{"formula": "AgMgGaTe3", "sg": "Cm", "case": "(51-2) surface", "xc": "r2SCAN+rVV10", "γ_surf [J m-2]": 0.41}
{"formula": "Co2ScB2 (103)", "sg": "I4/mmm, No. 139", "case": "no spin", "xc": "r²SCAN", "γ_surf [J m-2]": 2.33}
{"formula": "Fe4AlSi3", "sg": "P4/mmm", "case": "(101) surface, no spin", "xc": "r²SCAN", "γ_surf [J m-2]": 2.89}
{"formula": "NaBaGeTaO6 (211)", "sg": "F-43m, No. 216", "xc": "r²SCAN", "γ_surf [J m-2]": 1.08}
{"formula": "ZrPa2KP4 (0001)", "sg": "R-3m, No. 166", "xc": "r²SCAN", "γ_surf [J m-2]": 0.58}
{"formula": "GaSbTe (100)", "sg": "Pnma, No. 62", "xc": "r²SCAN", "γ_surf [J m-2]": 0.05}
{"formula": "Sn5Pt2Ir3Ti5Li3 (001)", "sg": "I-4m2, No. 119", "xc": "r2SCAN+rVV10", "remark": "may be polar", "γ_surf [J m-2]": 2.21}
{"formula": "Zr2Sc4SiN8 (110)", "sg": "C2/m, No. 12", "xc": "r²SCAN", "γ_surf [J m-2]": 1.03}